Computed values

MACE-MPA-0 (machine-learned potential) gives a CdSnTe₃(112̄0) slab (R3m) (4.4 Å thick) a γ_surf of 0.01 J m-2.
EAM (force field) predicts that a hexagonal close-packed Al(112̄0) slab (10.0 Å thick) has a γ_surf of 0.98 J m-2. In experiments on Al (Fm-3m), the mean surface energy is 0.98 J/m² (crystal-vapor).